First-principles data

Formula, Space group, Case, Functional, Remark, Result, measured
SnO, -, sheet, DFT (PBEsol), -, electron affinity (EA) 2.52 eV, -
CsCl-type CsAu, Pm-3m, +1.2% uniaxial strain along [001], SevenNet-l3i5+D3(BJ) (machine-learned potential), without LO-TO splitting, maximum zone-center phonon frequency (no LO-TO splitting) 60 cm-1, -
orthorhombic PdPtSi2, Pmn21, -, DFT (PBEsol), -, DOS near EF (about ±0.2 eV) 0.232 states/eV per atom, -
NbTaC2, P4/mmm, on the lattice of ZrTaC2, r2SCAN meta-GGA, -, elastic tensor component C13 108.1 GPa; elastic tensor component C33 522.0 GPa; elastic tensor component C44 168.8 GPa; Poisson's ratio (Hill) 0.192; polycrystalline longitudinal elastic wave velocity vl 6.891 km/s; shear sound speed (polycrystalline) 4.256 km/s, -
Mn2SeTe, P2/m, -3% uniaxial strain along [001], DFT (PBE), -, cell volume per atom 21.6 A^3/atom, -
cubic perovskite LAO, -, (111)-plane biaxial strain: -1%, HSE03, -, calculated energy gap 4.57 eV, unstrained LaAlO3 (amorphous): band gap 5.6 eV
NiSi, Pmmn, +1.2% uniaxial strain along [010], DFT (PBEsol), -, distance from Ni to its farthest first-shell neighbor 2.649 Å; average lateral strain -0.613 %, -
cubic ordered Sn0.5Ge0.5, F-43m, -, PW91, -, DOS near EF (about ±0.2 eV) 0.045 states/eV per atom, -
trigonal NiCr2O3, P-3m1, -, DFT-LDA, -, total magnetic moment per atom 0.00 μ_B/atom, -
trigonal ReTiS3Te, P3m1, -, r2SCAN meta-GGA, -, DOS near EF (about ±0.2 eV) 0.680 states/eV per atom, -
rhombohedral Ti2Hf2C3N, R3m, at p = 3 GPa, MACE-MPA-0 (machine-learned potential), -, cell volume per atom 11.1 A^3/atom, -
W4S3Se5, P3m1, P3m1 order with 10% unlike pairs, PET-OMAD-S+D3(BJ) (machine-learned potential), -, energy measured from that of the P3m1 ordering with an unlike-pair fraction of 30% 5.728 meV atom⁻¹, -